Al2Ag2SeS3 (C2) | PET-OMat-S (machine-learned potential) | S-wave velocity of the polycrystalline material 2.159 km s⁻¹ | elastic Debye temperature θD 256.3 K
PtPd4Yb (Cmmm) | SevenNet-0 (machine-learned potential) | elastic Debye temperature θD 245.9 K
alpha-EuB3O6, neutral vacancy on the oxygen sublattice (site 2 of 3), 40-atom supercell, referenced to the pure elements | DFT-HSE06 (remark: doubtful: it includes the strain energy of another functional's geometry) | E_f 3.54 eV
Ba2Si (Pnma), (001)-oriented surface, slab thickness = 5.0 Å | HSE12s | ionization potential (IP) 1.76 eV